clean Ru(0001) surface, reaction [C5H7O2]* + Ru(dmbd)(CO)3 → [C5H7O2]Ru(dmbd)(CO)2* + CO (Ru(dmbd)(CO)3 = tricarbonyl(2,3-dimethylbutadiene)ruthenium) at a full inhibitor layer of acetylacetone (enol) (bound by Hacac → C5H7O2* + ½ H2; 2.5 per nm²), less one molecule per cell,, 1.57 nm² surface unit cell
functional: r2SCAN+rVV10
remark: not checked against measurements; other bonds change too
reaction energy (from the separated reactants to the separated products): 0.31 eV